Calculated properties

Q: What does HSE06 hybrid DFT give for L21 Au₂InPr?
A: The density of states within about 0.2 eV of the Fermi level is 1.597 states/eV per atom, the spin polarisation near the Fermi level is 78.09 % and the largest spin moment on one atom is 1.974 μB.

Task: estimate the HSE06 hybrid DFT result for the (0001) facet of Mo$_2$V$_2$W (R-3m, #166) (d$_{slab}$ = 13.3 Å).
Answer: density of states within about 0.2 eV of the Fermi level 0.529 states/eV per atom